Calculated properties

| compound | symmetry | case | method | remark | result |
|---|---|---|---|---|---|
| cryolite-type sodium hexafluoroscandate | - | sulfur at the fluorine position (SF), 4e site (0.25, 0.71, 0.42) | DFT-HSE06 | further charges may be stable | (3+/+) level relative to the valence band maximum 3.01 eV; (3+/+) level's depth below the conduction band minimum 6.32 eV; (+/0) level relative to the valence band maximum 4.11 eV; donor ionization energy (+/0) 5.22 eV; acceptor ionization energy (0/−) 5.02 eV; (0/−) level's depth below the conduction band minimum 4.31 eV |
| yttrium oxyfluoride | Pnma | sulfur at the fluorine position (SF), in the growth regime where the defect forms most readily | r²SCAN with HSE06 band edges | further charges may be stable | defect formation energy with EF halfway between the VBM and CBM 1.26 eV |
| 3C-silicon carbide | - | iron at the carbon position (FeC) | r²SCAN with HSE06 band edges | - | luminescence band width at 300 K for capture of a hole by the defect with charge 0 0.42 eV |
| c-silicon | - | phosphorus–oxygen defect pair (P_Si–O_i) | DFT-HSE06 | shallow levels aren't counted | charge state stable across the entire band gap 1 e |
| Gd0.5Dy0.5VO3 | Pnma | configurationally random alloy | r²SCAN+U | One of its two starts of the spins gave no result, and may have been far lower, so its energies are only upper limits | ΔH_mix -0.6 meV/atom; Ω (regular solution model) -0.012 eV per shared site; net spin magnetic moment excluding Dy 4f moments 0.30 μB per atom; ρ_calc 7.58 g/cm³; relative volume deviation from Vegard's law -0.1 % |
| SrNi2Si | Pmmn | (011) surface, terminated by Sr over Ni | DFT-r2SCAN | - | surface energy 1.3 J m⁻² |
| Sr2FeO4 | I4/mmm | - | r²SCAN+U | - | magnetization M 0.6 μB per atom |
| Cd3BeS4 | I-42m | nickel at the cadmium position (NiCd), lattice site 2a (0 0 0), growth environment most favourable for its incorporation | r²SCAN with HSE06 band edges | - | defect formation energy with EF halfway between the VBM and CBM 0.61 eV |
| Pd2US4 | I4_1/a | (001) surface, terminated by a half-occupied layer of Pd over 2 S | DFT-r2SCAN | - | surface energy 1.1 J m⁻² |
| Mg2HgSe3 | Cc | hole self-trapping | r²SCAN+rVV10 | - | self-trapping energy EST 0.03 eV; trap level above the valence band edge 0.70 eV; distortion energy E_dist 0.67 eV |
| Mg3Fe4V6O24 | P-1 | (021) surface, ending in half a plane of O over O, O, O, O, half a plane of O and O | r²SCAN+U | - | Δz of surface O (positive away from the slab center) 0.20 Å |
| Sr2ZnS3 | Pnma | Zn on Sr's site, site 4c at 0.24 0.25 0.96, in the growth that favours it most | r²SCAN with HSE06 band edges | further charges may be stable | E_f(q = +2, EF = E_VBM) 0.52 eV; E_f(q = 0, EF = E_VBM) 1.35 eV; E_f(q = -1, EF = E_VBM) 4.14 eV; E_f(q = -2, EF = E_VBM) 7.38 eV |
| Th6Mn23-type Zr6Fe23 | - | (110) surface, terminated by 2 Fe over 2 Zr | DFT-r2SCAN | - | E_vac − EF 4.0 eV |
| GaAl3N4 | P-43m | nitrogen-on-aluminum antisite (NAl) | r²SCAN with HSE06 band edges | - | ZPL energy for hole capture by the 0 charge state 2.45 eV; Franck–Condon shift for hole capture at charge 0 1.27 eV; mean phonon energy ħω for hole capture at q = 0 38 meV; lower limit of the Huang-Rhys parameter for hole capture at q = 0 33.8; classical barrier for nonradiative hole capture in charge state 0 0.27 eV; emission maximum assuming radiative hole capture by a center of charge 0 1.18 eV |
| Sr5SeS4 | C2/m | nitrogen at the sulfur position (NS), site multiplicity 4, Wyckoff letter i, coordinates 0.2, 0, 0.3 | r²SCAN+rVV10 with HSE06 band edges | further charges may be stable | luminescence band width at 300 K for capture of a hole by the defect with charge -1 0.47 eV |
| CrMnAs | P4/nmm | (001) surface, terminated by Mn over As | DFT-r2SCAN | - | direction-averaged surface stress (tensile positive) 0.9 N/m |
| LaMg2AuGa | I4mm | (101) surface, terminated by La over Mg and, on the other side, terminated by Mg over Ga | DFT-r2SCAN | - | surface energy averaged over both terminations 1.13 J m⁻²; mean tensile surface stress τ (in-plane average) -0.3 N/m |
| BiScS3 | P2_1/m | (001) surface, terminated by S over Bi, from the bulk band edges | r²SCAN+rVV10 | - | ionisation energy 6.0 eV |
| h-BN | P63/mmc | Mg on B's site next to interstitial H | DFT-HSE06 | shallow levels aren't counted | maximum stable defect charge q 1 e; lowest stable charge state q_min -2 e |
| lithium peroxide | C2/m | (20-1) surface, terminated by Li over O, from the bulk band edges | DFT-r2SCAN | - | ionisation energy 4.2 eV |
| zinc-blende SiGe | - | arsenic–vacancy defect pair (AsSi–VSi), long-range-ordered alloy | DFT-HSE06 | As_Si–v_Si(-1) can rearrange into a lower defect; another spin is within 0.1 eV | net magnetic moment of the defect with charge -1 2 μB |
| zircon-type hafnium orthosilicate | - | V_O-mediated Cl_O diffusion, q = +3 | DFT-r2SCAN | - | 3D migration barrier 3.32 eV; energy of the highest saddle point for an impurity jump 3.21 eV |
| FeCoB2 | Amm2 | (111) surface, terminated by B over Fe | DFT-r2SCAN | - | E_vac − EF 5.0 eV |
| IGZO | P2/m | vacancy–hydrogen defect pair (V_Zn–H_i), long-range-ordered alloy | DFT-HSE06 | the host may rearrange around v_Zn(0) | E_bind (neutral pair from neutral constituents, energy cost of separating the pair) 3.72 eV |